DFT results

GaAlMgO<sub>4</sub> (space group Imma, orthorhombic) was studied in HSE06 hybrid DFT, where its cell volume per atom equals 9.9 Å^3/atom.
NaRb2TlF6 (space group R-3) (-2.25% biaxial strain in the (0001) plane, other dimensions held) was studied in TM, where its calculated minimum vertical band gap equals 3.965 eV.
Within DFT (PBEsol), CuZn<sub>2</sub>Au<sub>6</sub> (space group P-1, triclinic) (remark: doubtful: the cell and its end members may not have kept one structure) is found to have an energy of mixing ΔE<sub>mix</sub> (reference states: Au<sub>2</sub>Cu and Au<sub>2</sub>Zn, both in space group C2/m) of -7.283 meV/atom.
Cs2KOI (space group P4/mmm) was studied in TM, where its formation energy from the elements equals -1.34 eV per atom.
Ni<sub>4</sub>Ti (space group I4/m, tetragonal) was studied in r2SCAN+rVV10, where its formation energy from the elements equals -0.26 eV per atom.
PtCu6Zn (space group P4/mmm) was studied in MACE-MPA-0 (machine-learned potential) (remark: without LO-TO splitting), where its highest optical phonon frequency at Γ equals 221 1/cm.
Within WC, InPS<sub>2</sub>Se<sub>2</sub> (space group C2, monoclinic) is found to have a formation energy from the elements of -0.30 eV per atom.
Al<sub>2</sub>AgNiRu (space group I4mm, tetragonal) ((001) plane strained biaxially by +2.25%) was studied in r2SCAN meta-GGA (remark: doubtful: the average over energy may be far from the value at the Fermi level itself, and can even change the other way), where its electronic density of states near the Fermi level (within about 0.2 eV) equals 0.387 states/eV per atom.
InZr<sub>4</sub>MgC<sub>2</sub> (space group P-6m2, hexagonal) was studied in r2SCAN meta-GGA, where its formation energy from the elements equals -0.71 eV per atom.
Within r2SCAN+SOC, V2Ir3 (space group Immm) (at 12 GPa) is found to have an electronic density of states near the Fermi level (within about 0.2 eV) of 0.880 states/eV per atom.
ZnAuPtSr (space group R3m, rhombohedral) (fixed SrPtCuZn cell) was studied in r2SCAN meta-GGA (remark: doubtful), where its mean Fermi velocity ⟨v<sub>F</sub>⟩ equals 7.351 10⁵ m/s.
GaCa<sub>3</sub>O (space group Pm-3m, cubic) ((001) plane strained biaxially by +0.8%) was studied in r2SCAN meta-GGA, where its first-shell Ga bond distance (max.) equals 3.403 Å.
Within BEEF-vdW, BeTe (space group P4<sub>2</sub>/mnm, tetragonal) is found to have a calculated minimum vertical band gap of 2.333 eV. As measured, BeTe (F-43m) has a smallest direct gap of 4.2 eV.
Within PET-OMat-S (machine-learned potential), Ti2IrSi2 (space group P4/mbm) is found to have a G<sub>H</sub> of 106.3 GPa, a VRH-averaged elastic modulus E of 265.8 GPa, an elastic stiffness constant C<sub>11</sub> of 354.7 GPa, an elastic stiffness constant C<sub>12</sub> of 156.1 GPa, an elastic stiffness constant C<sub>13</sub> of 99.01 GPa and an elastic stiffness constant C<sub>33</sub> of 231.9 GPa.
Within r2SCAN meta-GGA, IrRu<sub>5</sub> (space group P-62m, hexagonal) is found to have a density ρ of 14.19 g cm⁻³, a nearest-neighbor distance averaged over all atoms of 2.648 Å, a lattice constant a of 4.695 Å, a lattice parameter c of 4.276 Å and a mean distance d<sub>avg</sub> of the 12 nearest atoms from the Ir site of 2.683 Å.
Within MGGAC, Ga<sub>3</sub>BP<sub>3</sub>As (space group Amm2, orthorhombic) is found to have an electron effective mass m* of 0.36 mₑ.